* Al2GaP2As (P3m1): HSE06+D3(BJ) calculated band gap 1.90 eV
* Mn2As, (100)-cut slab, approximately 7 Å thick: PW91 calculated band gap 0.00 eV
* YGa2, (11-20)-cut slab, about 8 Å thick, with boron in place of the outermost gallium: PBE calculated band gap 0.00 eV
* (001)-oriented B19 MoIr surface (Pmma), 9.6 Å thick: r2SCAN calculated band gap 0.00 eV [expt.: bulk MoIr (Pmma): band gap = 0 eV (a metal, no gap)]